DFT results

A surface Ta atom (bonded to 5 N, and to F of the adsorbate; 0.6 Å below the adsorbate-free surface's top heavy atom; one of 3 alike) beside intact adsorbed WF6 on bare cubic TaN(100), distorted (coverage 0.65 per nm²) was studied in PBEsol ΔSCF on r2SCAN+rVV10 geometries (remark: its lab check passed, but had no case like this; the thin slab distorts; the surface is metastable, as it has a lower form; a lower magnetic state wasn't used; the slab is probably too thin, so it may be 0.4 eV off; a bond of the surface opens), where its tantalum 4f7/2 core-electron binding energy shift (ΔCEBE) from the same level in the substrate equals 0.04 eV.